Calculated properties

Formula, Case, Method, Largest eigenvalue of the on-site force-constant matrix (all other atoms held fixed) [eV/Å²], Self-force constant along the middle principal axis with the rest of the lattice frozen [eV/Å²], "on-site IFC (softest axis, other atoms fixed) [eV/Å²]"
α-alumina, "vacancy-Si pair (V_Al–Si_Al), charge 0, C3 symmetry, atom: the defect's Si, with 6 O as neighbours", r2SCAN, 28.9, 28.2, 22.5
4H-silicon carbide, "F-B pair (F_i–B_C), 4H polytype, charge +2, Cs symmetry, atom: the defect's F, with 1 B and 2 Si as neighbours", r2SCAN, 29.7, 7.09, 4.82